Computed values

Sc2Zr5O13 (R3) by a fit to the RPA's screening (on r2SCAN's bands) → inverse screening radius 1.46 Å⁻¹
CuNbO3F (P-1) by r2SCAN+rVV10 → bulk modulus B 118 GPa
intermetallic Dy2Ir3Al9 (Cmcm, orthorhombic) by r2SCAN → cell volume per atom 16.5 Å³/atom
Ag16In15AlSe16S16 (C2), (021) surface by r2SCAN → surface energy per unit area 0.43 J/m2
barium lanthanum gold fluoride (Ba4LaAu7F32) (P1, triclinic) by r2SCAN → E_form -2.36 eV atom⁻¹
intermetallic Sr6Ca7 (R-3m, rhombohedral) by r2SCAN → density ρ 2.04 g/cm^3, energy relative to competing phases 13 meV atom⁻¹, energy of cohesion 1.94 eV atom⁻¹, electronic density of states at the Fermi level N(EF) 0.62 per eV per atom
intermetallic LiNdBi (Pnma, orthorhombic) by r2SCAN+rVV10 → shear modulus 30 GPa, modulus of elasticity 75 GPa
TiCoAs (Pnma) by r2SCAN → E_form -0.77 eV atom⁻¹
copper aluminum sulfide (CuAl2S4) (Fd-3m, cubic) by r2SCAN → shear modulus 35 GPa, modulus of elasticity 94 GPa
CdSb2S4 (C2/m) by r2SCAN+rVV10 → cell volume per atom 26.9 Å³/atom
double perovskite Sr2DyRuO6 by r2SCAN → density ρ 6.49 g/cm^3, energy relative to competing phases -26 meV atom⁻¹
cadmium beryllium sulfide (Cd3BeS4) (I-42m, tetragonal) by r2SCAN+rVV10 → bulk modulus B 71 GPa
chromous oxide (CrO) (Pmmn, orthorhombic) by r2SCAN+U → cell volume per atom 11.7 Å³/atom
BaTm2Se4 (Pnma) by r2SCAN+rVV10 → E_form -2.31 eV atom⁻¹
Gd2S3-type Y2O3 (Pnma), interstitial Si by the study of a defect (r2SCAN, against HSE06's band edges) → defect formation energy E_f (EF at midgap, most favorable chemical potentials) -1.71 eV, ΔEf of the interstitial (EF at mid-gap, μ of the pure element) -1.93 eV
KSn3As3 (Pnma), (001) surface by RPBE (remark: on (001), C nearest to K, O to K and Sn) → RPBE dissociative adsorption energy of CO2 (adjacent fragments) 0.80 eV